The reaction Mn(EtCp)2 → Mn(EtCp)* + EtCp* (Mn(EtCp)2 = bis(ethylcyclopentadienyl)manganese) on clean (100) surface of TiN (1.16 nm² cell) was studied in r2SCAN+rVV10 (remark: a structure isn't fully relaxed; crowded by its periodic images), where its smallest of the 5 scissile manganese–carbon bond distances at the transition state equals 2.56 angstrom, its longest manganese–carbon distance in the transition state among the 5 such bonds broken in the reaction equals 4.61 angstrom and its lower bound for the imaginary normal-mode frequency of the first-order saddle point equals 61 1/cm.